Computed values

CoTiGe (space group P63/mmc)
functional: r2SCAN
remark: doubtful: a missing or small moment may come from starting with too little spin, or none
electronic DOS in a window of about ±0.2 eV centered on the Fermi energy: 0.819 states/eV per atom

Na2FrAsSe4 (space group I-42m)
functional: r2SCAN+D3(BJ)
calculated minimum direct band gap: 1.650 eV